Calculated properties

Task: estimate the r2SCAN+rVV10 result for a hexagonal Pr (0001)/fluorite CaF2 (111) junction.
Answer: shortest distance across 2.54 Å and interface dipole 1.37 eV

Q: What does r2SCAN+rVV10 give for a hexagonal Zr (10-11)/cubic TiCoSb (110) junction?
A: The shortest distance across is 2.51 Å and the interface dipole is -0.226 eV.

Q: What does r2SCAN+rVV10 give for a bcc Ta (100)/trirutile ZnSb2O6 (100) junction?
A: The shortest distance across is 1.90 Å and the interface dipole is -2.35 eV.

Task: estimate the r2SCAN+rVV10 result for a hexagonal La (0001)/monoclinic Lu2SiO5 (11-1) junction, coincidence cell 2.
Answer: shortest distance across 2.34 Å and interface dipole 1.35 eV